Computed values

## ZnO, S at the O position adjacent to an O-site vacancy, charge +1, spin 1/2, about Cs symmetry, nucleus: O with 4 Zn at 1.94 to 1.99 Å, 4.73 Å from the atom with the most spin, mean of 2 alike
PBEsol on HSE06 geometries results
remark: this charge is never the stable one
isotropic ¹⁷O hyperfine constant A_iso: -13.2 MHz
¹⁷O anisotropic hfi parameter (A∥ − a)/2: -3.21 MHz
¹⁷O quadrupolar coupling constant C_Q: -0.83 MHz
atomic spin population (Voronoi partitioning): 0.022 electrons

## α-Al2O3 (space group R-3c), Ga on Al's site next to Zr on Al's site, charge 0, spin 1/2, about C1 symmetry, nucleus: O with 3 Al at 1.82 to 1.94 Å and 1 Zr at 2.09 Å, 2.09 Å from the atom with the most spin
HSE results
remark: this charge is never the stable one
isotropic ¹⁷O hyperfine constant A_iso: 0.28 MHz
¹⁷O anisotropic hfi parameter (A∥ − a)/2: -5.18 MHz
¹⁷O quadrupolar coupling constant C_Q: -2.71 MHz
electric field gradient asymmetry parameter: 0.80
atomic spin population (Voronoi partitioning): 0.061 electrons
local p-channel spin population (PAW-sphere projection): 0.013 electrons

## monoclinic ZrO2 (space group P2_1/c, no. 14), Se at the O position, charge -1, spin 1/2, on the O site with 3 Zr at a mean 2.09 Å, about C1 symmetry, nucleus: O with 4 Zr at 2.14 to 2.28 Å, 2.14 Å from the atom with the most spin
r2SCAN on HSE06 geometries results
remark: in a test radical the isotropic part was over 25% off the all-electron value
isotropic ¹⁷O hyperfine constant A_iso: -2.33 MHz
¹⁷O anisotropic hfi parameter (A∥ − a)/2: -5.63 MHz

## anatase TiO2 (space group I41/amd), Al on Ti's site next to F on O's site, charge +1, spin 1/2, about C1 symmetry, nucleus: O with 3 Ti at 1.92 to 1.99 Å, 2.73 Å from the atom with the most spin
DD-PBE0 on HSE06 geometries results
remark: a lower, rearranged state exists
isotropic ¹⁷O hyperfine constant A_iso: -7.81 MHz
¹⁷O anisotropic hfi parameter (A∥ − a)/2: -7.06 MHz
¹⁷O quadrupolar coupling constant C_Q: -1.11 MHz
atomic spin population (Voronoi partitioning): 0.041 electrons

## monoclinic HfO2 (space group P2_1/c, no. 14), C at the O position adjacent to interstitial Li, charge 0, spin 1/2, on the O site with 4 Hf at a mean 2.20 Å, about C1 symmetry, nucleus: O with 3 Hf at 2.07 to 2.17 Å and 1 Li at 2.08 Å, 2.79 Å from the atom with the most spin
DD-PBE0 on HSE06 geometries results
isotropic ¹⁷O hyperfine constant A_iso: -8.29 MHz
¹⁷O anisotropic hfi parameter (A∥ − a)/2: -3.14 MHz
¹⁷O quadrupolar coupling constant C_Q: 1.28 MHz
atomic spin population (Voronoi partitioning): 0.020 electrons

## tetragonal SrTiO3 (space group I4/mcm), Zn on Ti's site, charge -1, spin 1/2, about C1 symmetry, nucleus: O with 2 Ti at 1.98 to 2.10 Å and 3 Sr at 2.70 to 2.80 Å, 2.34 Å from the atom with the most spin
r2SCAN on HSE06 geometries results
remark: this charge is never the stable one; some of the distortion may be the host's own; in a test radical the isotropic part was over 25% off the all-electron value
isotropic ¹⁷O hyperfine constant A_iso: -62.8 MHz
¹⁷O anisotropic hfi parameter (A∥ − a)/2: -60.7 MHz

## 4H-SiC, Si on the C site adjacent to interstitial O, 4H polytype, charge +1, spin 1/2, on the quasi-cubic site of C, about C1 symmetry, nucleus: O with 3 Si at 1.63 to 1.96 Å, part of the defect, 1.63 Å from the atom with the most spin
HSE results
remark: this charge is never the stable one
isotropic ¹⁷O hyperfine constant A_iso: -74.5 MHz
¹⁷O anisotropic hfi parameter (A∥ − a)/2: -12.1 MHz
¹⁷O quadrupolar coupling constant C_Q: 5.46 MHz
electric field gradient asymmetry parameter: 0.67
atomic spin population (Voronoi partitioning): 0.082 electrons
atomic s spin population ρ_s (PAW sphere): 0.008 electrons

## ordered Hf0.5Zr0.5O2 (space group Pc, no. 7), Ga at the Hf position adjacent to W at the Hf position, polar orthorhombic phase, Hf and Zr in alternate (001) planes, charge -2, spin 3/2, about C1 symmetry, nucleus: O with 1 Zr at 2.11 Å, 1 Hf at 2.12 Å and 1 W at 2.12 Å, 2.12 Å from the atom with the most spin
DD-PBE0 on HSE06 geometries results
isotropic ¹⁷O hyperfine constant A_iso: 1.20 MHz
¹⁷O anisotropic hfi parameter (A∥ − a)/2: 1.55 MHz
atomic spin population (Voronoi partitioning): 0.092 electrons